| compound | space group | functional | remark | magnetization M [μB/atom] |
|---|---|---|---|---|
| tetragonal Ca2BrF2 | P4/nmm | HSE06+D3 | - | 0.00 |
| orthorhombic LuNiGeSi2 | Cmmm | DFT (r2SCAN) | - | 0.00 |
| orthorhombic dimolybdenum phosphide | Amm2 | DFT (r2SCAN) | - | 0.00 |
| rhombohedral ZrV2H3 | R-3 | DFT (r2SCAN) | the magnetic order is undecided | 0.00 |